Within TASK, Al_Si near the SiO2/Si3N4 interface (a-SiO2 side, 1.1 Å from interface 2, local coordination 1 N + 3 O) (remark: one site in one model; shallow levels aren't counted) is found to have a Fermi-level-independent charge state in the band gap of amorphous Si3N4 of -1 e.